With HSE06, we obtain for a random substitutional alloy of Sr(In0.875Y0.125)2O4 [Pnma, orthorhombic] a calculated bandgap energy of 3.69 eV.

Calculations on a random substitutional alloy of Ga0.1Sc0.9TaO4 [P2/c, monoclinic] with HSE06 yield a calculated bandgap energy of 5.68 eV.

Calculations on a random alloy of Mg0.9Zn0.1SiAs2 [I-42d] with HSE06 yield a calculated bandgap energy of 1.82 eV.

Calculations on ZrNbSe4 [C2/m, monoclinic] with r²SCAN+rVV10 yield a calculated bandgap energy of 0.00 eV.

With HSE06, we obtain for a random alloy of Y3.833Sc2.167WO12 [R-3] a calculated bandgap energy of 4.66 eV.

With HSE06, we obtain for a random substitutional alloy of CaLuAlO4 [Pnma, orthorhombic] a calculated bandgap energy of 5.67 eV.

Calculations on a random substitutional alloy of Ni0.875Mg0.125O [Fm-3m, cubic] with HSE06 yield a calculated bandgap energy of 4.60 eV.

With r²SCAN, we obtain for CuZn2InSe4 [I-42m, tetragonal] a calculated bandgap energy of 0.71 eV.